First-principles data

SnGeAs₂ (space group Cm) by r2SCAN+rVV10 (remark: doubtful: it includes the strain energy of another functional's geometry) → formation enthalpy -0.05 eV/atom
Ir₅Pt₃ (space group P4/mmm), at 5 GPa by DFT (r2SCAN) (remark: without LO-TO splitting) → highest optical phonon frequency at Γ 204 cm⁻¹
CaCuIn₂ (space group Cmcm), at 2 GPa by DFT (r2SCAN) → lowest optical-branch frequency at the BZ center (negative for an imaginary mode) 72.99 cm⁻¹
CsCd₄Bi₃ (space group P4/mmm) by DFT (PBEsol) → volume per atom 32.4 A^3/atom
MgLiCuZn (space group F4̄3m) by DFT (PBEsol) (remark: without LO-TO splitting) → highest optical phonon frequency at Γ 359 cm⁻¹
RhAsS (space group P2₁3) by DFT (PBEsol) (remark: without LO-TO splitting) → highest optical phonon frequency at Γ 379 cm⁻¹
Cs₄Ba₃SrAs₂Sb₂ (space group Fmm2) by PET-OMAD-S+D3(BJ) (machine-learned potential) → transverse elastic wave velocity in the polycrystal 1.118 km s⁻¹, Debye characteristic temperature from elastic data 106.7 K
WV₂C₂ (space group R3̄m) by hybrid DFT (HSE06) → lowest optical-branch frequency at the BZ center (negative for an imaginary mode) 156.3 cm⁻¹
CsScS2 (space group C2/c) by r2SCAN+SOC → volume per atom 36.1 A^3/atom
RbKAuAs (space group Amm2) by DFT (PBEsol) → computed direct band gap 0.874 eV
CsBiS₂ (space group R3m) by DFT (r2SCAN) → unit cell dimension a 4.172 Å, c lattice constant 24.48 Å, D_calc 5.480 g/cm3, mean nearest-neighbour distance 3.015 Å, average distance from S to its 3 nearest neighbors 2.865 Å
InSbTe₂ (space group P4/mmm) by DFT (PBEsol) → shear modulus (VRH average) 18.03 GPa, Young's modulus (Voigt–Reuss–Hill average) 48.51 GPa, elastic stiffness constant C11 74.58 GPa, elastic stiffness constant C12 57.25 GPa, elastic stiffness constant C13 24.17 GPa, elastic stiffness constant C33 109.1 GPa
Ba₉TeSe₂ (space group C2/m) by AM05 → average DOS within approximately ±0.4 eV of the Fermi level 1.304 states/eV per atom
EuAgSF (space group P4/nmm) by SevenNet-l3i5 (machine-learned potential) (remark: without LO-TO splitting) → highest optical phonon frequency at Γ 277 cm⁻¹
BeAg₂GeS₄ (space group I4̄) by r2SCAN+D3(BJ)-ATM (remark: doubtful: it includes the strain energy of another functional's geometry) → formation enthalpy -0.59 eV/atom
BeAg₂I₃Br (space group Cm) by DFT (PBEsol) → lowest optical-branch frequency at the BZ center (negative for an imaginary mode) 28.73 cm⁻¹, average high-frequency dielectric constant 4.573, n∞ (orientational average) 2.139